First-principles data

PBE0-D3(BJ)//ωB97X-D3(BJ) predicts that the protolytic elimination of CH₃CHCH₂ from Rh(CH₂CHCH₂)(CO)₂ + CH₃CH₂OH to form Rh(CH₃CH₂O)(CO)₂ in the gas phase (remark: the same calculation in ωB97M-V missed its lab check on activation energies; the saddle lies below the separated products) has an enthalpy of activation at 298 K (singlet pathway, from separated reactants) of 43.8 kJ/mol.

r2SCAN+rVV10 gives cubic rocksalt (B1) AlN with magnesium and tungsten substituting 12.5% and 4.17% of the cations, respectively (no applied stress, one SQS realization with cell contents Al₄₀Mg₆W₂N₄₈) (remark: the same calculation in HSE06 missed its lab check) a calculated electronic band gap (counting any defect levels) of 1.31 eV.

HSE06 on r2SCAN geometries predicts that an Ru atom inserted into amorphous CaMgSi₂O₆ (averaged over cells with only the lowest-energy site of each counted) (remark: not checked against measurements; a learned potential made the glass) has a (+4/+3) CTL above the VBM of 1.02 eV, a (+3/+2) CTL above the VBM of 2.13 eV, a (+2/0) CTL above the VBM of 3.71 eV and a (0/-1) CTL above the VBM of 4.09 eV.

PBEsol on HSE06 geometries predicts that Sr on Ga's site in β-Ga2O3 (C2/m) (charge 0, spin 1/2, on the Ga site with 6 O at a mean 2.00 Å, about C1 symmetry, nucleus: Ga with 6 O at 1.93 to 2.08 Å, 3.25 Å from the atom with the most spin) (remark: a lower, rearranged state exists) has a ⁶⁹Ga quadrupole coupling constant of 8.93 MHz and a Voronoi spin population of the atom of -0.002 electrons.